Compound & Functional & Shortest interatomic distance across the interface [Å] & Interface dipole Δ [eV] \\
\hline
I4/mcm Mo2B(001) on P4/nmm WO3(001) & r²SCAN+rVV10 & 2.02 & -0.84 \\
Cr (100) grown on Sr$_4$P$_2$O (001) & r²SCAN+rVV10 & 2.52 & 1.99 \\